Simulation summary

Rb4AgCl6 [P4/mnc] by r2SCAN+rVV10 shifted to the HSE06 gap → refractive index at long wavelengths 1.81, electronic permittivity 3.28, refractive index at 589 nm 2.15, birefringence at long wavelengths 0.057, birefringence at 589 nm 0.168, onset of direct absorption at 1 per μm 1.42 eV
Br4 I2 Ti1 Tl2 [I4/mmm] by r2SCAN+rVV10 shifted to the HSE06 gap → refractive index at long wavelengths 2.42, electronic permittivity 5.88, refractive index at 589 nm 2.86, birefringence at long wavelengths 0.072, birefringence at 589 nm 0.140, onset of direct absorption at 1 per μm 2.22 eV
Ag1 Br8 K1 Y2 [P2/m] by r2SCAN+rVV10 shifted to the HSE06 gap → refractive index at long wavelengths 1.86, electronic permittivity 3.45, refractive index at 589 nm 1.90, birefringence at long wavelengths 0.091, birefringence at 589 nm 0.105, Abbe number 26
Cl8 Na2 Pb1 Tc1 [P2/m] by r2SCAN+rVV10 shifted to the HSE06 gap → refractive index at long wavelengths 2.00, electronic permittivity 4.01, refractive index at 589 nm 2.07, birefringence at long wavelengths 0.207, birefringence at 589 nm 0.139, onset of direct absorption at 1 per μm 1.89 eV
Y2TeO6 [P21/c] by r2SCAN shifted to the HSE06 gap → refractive index at long wavelengths 1.85, electronic permittivity 3.41, refractive index at 589 nm 1.87, birefringence at long wavelengths 0.049, birefringence at 589 nm 0.051, Abbe number 50
Er1 Na2 Sc1 Te4 [P2/m] by r2SCAN+rVV10 shifted to the HSE06 gap → refractive index at long wavelengths 2.70, electronic permittivity 7.30, refractive index at 589 nm 3.18, birefringence at long wavelengths 0.229, birefringence at 589 nm 0.545, onset of direct absorption at 1 per μm 2.24 eV
Bi4 Th3 [I-43d] by r2SCAN+rVV10 shifted to the HSE06 gap → refractive index at long wavelengths 5.25, electronic permittivity 27.6, refractive index at 589 nm 5.26, onset of direct absorption at 1 per μm 0.63 eV, calculated onset above band gap 0.37 eV, onset of direct absorption at 10 per μm 0.85 eV
Cl8 V3 [C2/m] by r2SCAN+U+rVV10 shifted to the HSE06 gap → refractive index at long wavelengths 2.46, electronic permittivity 6.04, refractive index at 589 nm 1.77, birefringence at long wavelengths 0.854, birefringence at 589 nm 0.404, onset of direct absorption at 1 per μm 1.10 eV
As3 Hf2 K1 O12 [R-3c] by r2SCAN shifted to the HSE06 gap → refractive index at long wavelengths 1.67, electronic permittivity 2.81, refractive index at 589 nm 1.69, birefringence at long wavelengths 0.018, birefringence at 589 nm 0.018, Abbe number 51
F12 Mg3 Np1 Rb2 [R-3m] by r2SCAN shifted to the HSE06 gap → refractive index at long wavelengths 1.45, electronic permittivity 2.11, refractive index at 589 nm 1.46, birefringence at long wavelengths 0.019, birefringence at 589 nm 0.020, Abbe number 83
C30H22N2O2S4 [P-1] by r2SCAN+rVV10 shifted to the HSE06 gap → refractive index at long wavelengths 2.16, electronic permittivity 4.65, refractive index at 589 nm 2.73, birefringence at long wavelengths 0.708, birefringence at 589 nm 2.056, onset of direct absorption at 1 per μm 1.21 eV
D03 V3Al by r2SCAN shifted to the HSE06 gap → refractive index at long wavelengths 6.00, electronic permittivity 36.1, refractive index at 589 nm 3.88, onset of direct absorption at 1 per μm 0.89 eV, calculated onset above band gap 0.00 eV, onset of direct absorption at 10 per μm 0.93 eV